DFT results

Q: What does r2SCAN+D3(BJ)-ATM give for gallium at the silicon position (site 3 of 8) in 24R-silicon carbide (12.5% Ga-doped) (remark: doubtful)?
A: The net μ_spin per cell is 0.292 μB and the largest local magnetic moment (spin contribution) is 0.177 μB.

Task: estimate the HSE06 hybrid DFT result for Sr substituting for Ba (6-fold site) in Ba3Cr2O8 [R-3m] (1 in 6).
Answer: net μ_spin per cell 4 μB and largest local magnetic moment (spin contribution) 0.829 μB

Q: What does vdW-DF2 give for hafnium at the copper position in chalcopyrite copper gallium diselenide (1 of 8 replaced)?
A: The net μ_spin per cell is 0.946 μB and the largest local magnetic moment (spin contribution) is 0.324 μB.

Q: What does TASK give for a neutral arsenic vacancy (site 4 of 4) in rhombohedral Al2PAs [R3m, rhombohedral] (periodic cell with 48 atoms)?
A: The net μ_spin per cell is 1 μB and the largest local magnetic moment (spin contribution) is 0.108 μB.